DFT results

unsupported (111) nanosheet comprising 2 cationic layers of c-ZrO2 (Fm-3m), both faces clean, not allowed to lower its symmetry
functional: PBEsol on r2SCAN+rVV10 geometries
remark: not checked against measurements; keeps its phase only while its symmetry is held
E_surf (mean of both faces): 0.99 J m⁻²
energy measured from that of the bulk P21/c monoclinic structure: 833.6 meV per cation
magnitude of the vacuum potential step across the slab: 0.00 eV

vacuum-separated Hf0.5Zr0.5O2 (001) slab containing 6 cation layers and constructed from the monoclinic structure (space group P21/c), alternate-plane Hf/Zr ordering, ε_biaxial = +3%, bare surfaces
functional: r2SCAN+rVV10
remark: not checked against measurements
E_surf (mean of both faces, relative to the equally strained crystal): 1.94 J m⁻²
energy relative to the unstrained bulk monoclinic (P21/c) phase: 651.9 meV per cation
energy of the equally strained parent crystal relative to the unstrained bulk monoclinic (P21/c) phase: 81.1 meV per cation
magnitude of the vacuum potential step across the slab: 0.02 eV

slab model of the tetragonal HfO2 (100) surface (P42/nmc, free-standing, 8 cation layers), indexed with a = 3.6 Å, b = 3.6 Å, c = 5.2 Å, coverage of 1 NH3 per 37 Å² on each surface
functional: r2SCAN+rVV10
remark: not checked against measurements; it may have no barrier to the lower form; only metastable
E_surf (mean of both faces, relative to the crystal and free NH3 at 0 K): 1.22 J m⁻²
E_rel w.r.t. monoclinic P21/c bulk and NH3(g) at 0 K: 478.8 meV per cation
energy relative to the most stable structure found for this film: 41 meV per cation

Mo3Si (Pm-3n), (1 1 0) facet, outer planes as cut: Mo2/Mo2/Mo2/Si2 at depths of 0.0/0.9/1.7/2.6 Å
functional: RPBE//rev-vdW-DF2
remark: not checked against measurements
E_surf (at mid-range chemical potentials): 3.10 J m⁻²